crystal	space group	case	functional	remark	result
Rh2Ni3(001) surface	Immm	19.2 Å thick	SOGGA	doubtful	vacuum work function 4.8 eV
UBi2O6(10-10) surface	P-3m1	10.0 Å thick	HISS	-	calculated VBM–CBM gap 3.6 eV
GdPt2Si2(100) surface	P4/nmm	4.2 Å thick	MACE-MPA-0 (machine-learned potential)	-	surface energy per unit area 1.2 J/m2
LaPt4	I4/mmm	-	r2SCAN	-	DOS near EF (about ±0.4 eV) 1.013 states/eV per atom; GH 11.51 GPa; E_Hill 33.70 GPa; elastic stiffness coefficient c11 220.9 GPa; elastic stiffness coefficient c12 153.9 GPa; elastic stiffness coefficient c13 127.7 GPa